{"compound": "Ni(NO) adsorbate on the Al/Ni-terminated NiAl(110) facet", "method": "rev-vdW-DF2", "shortest bond from adsorbate Ni to surface Ni [Å]": 2.31, "shortest bond from adsorbate Ni to surface Al [Å]": 2.60, "Ni-N bond length within the adsorbate [Å]": 1.65, "N-O bond length within the adsorbate [Å]": 1.17}
{"compound": "Ni(CO)4 adsorbed on Ni-terminated δ-Ni2Si(100) (axes b < a < c)", "method": "rev-vdW-DF2", "remark": "some starts fell apart, so it may be short-lived", "shortest bond from adsorbate Ni to surface Ni [Å]": 2.50, "shortest bond from adsorbate C to surface Ni [Å]": 1.83, "longest Ni-C bond length within the adsorbate [Å]": 2.05, "longest C-O bond length within the adsorbate [Å]": 1.17}